CeCo₂Si₂ (space group I4/mmm, No. 139), neutral vacancy on the Si sublattice, cell size N_atoms = 25 by RPBE (remark: doubtful: the average over energy may be far from the value at the Fermi level itself, and can even change the other way) => average DOS within approximately ±0.4 eV of the Fermi level 1.452 states/eV per atom
Si₄Ge₃C (space group P4̄3m, No. 215) by PBEsol => average DOS within approximately ±0.4 eV of the Fermi level 0.102 states/eV per atom, Hill shear modulus 65.25 GPa, Young's modulus (Voigt–Reuss–Hill average) 160.7 GPa, ΔH_mix relative to SiGe (F4̄3m) and SiC (F4̄3m) 257.4 meV/atom, Hill-averaged Poisson ratio 0.232, Vickers hardness (empirical model) 9.853 GPa
3R-CaSi₂ by PBE (remark: doubtful) => average DOS within approximately ±0.4 eV of the Fermi level 0.215 states/eV per atom
TaNbC (space group Cm, No. 8), P dopant on a C site (site 2 of 2), 11.1% P doping by r2SCAN => average DOS within approximately ±0.4 eV of the Fermi level 0.377 states/eV per atom